Calculated properties

Calculations on the magnesium-phosphorus pair (Mg_Si–P_C) in 4H-silicon carbide (4H polytype, charge 0, spin 1/2, on the quasi-cubic site of C and the quasi-cubic site of Si, about Cs symmetry, nucleus: C with 4 Si at 1.88 to 1.90 Å, 2.83 Å from the atom with the most spin, mean of 2 alike) with r2SCAN on HSE06 geometries (remark: in a test radical the isotropic part was over 25% off the all-electron value) yield an isotropic ¹³C hyperfine coupling a of 15.3 MHz and an axial ¹³C hyperfine coupling b (A∥ = a + 2b) of 7.12 MHz.